transition-state theory on optB88-vdW//r2SCAN+rVV10 gives the reaction MoOF4 → MoOF3* + F* at a full inhibitor layer of acetic acid (bound by AcOH + OH* → C2H3O2* + H2O; 3.4 per nm²) on amorphous SiO2 with 4.1 OH per nm² (1.45 nm² cell, gas at 10 Pa) (remark: not checked against measurements; one patch of a glass that a learned potential made; the product can fall back, so it assumes a further step that takes 1 s; the slab has a lower form; with estimated vibrations) a log₁₀ of the net reaction rate per surface site (s⁻¹) at 250 °C, side reactions ignored of -17.5, a log₁₀ of the net reaction rate per surface site (s⁻¹) at 400 °C, side reactions ignored of -16.7 and a log₁₀ of the net reaction rate per surface site (s⁻¹) at 550 °C, side reactions ignored of -16.2.
ωB97M-V//ωB97X-D3(BJ) gives cleavage of free InCl2(PH3)⁺ into InCl(PH3) and Cl with the charge retained on the Cl fragment (remark: not checked against measurements) a fragmentation energy at 0 K of 8.13 eV.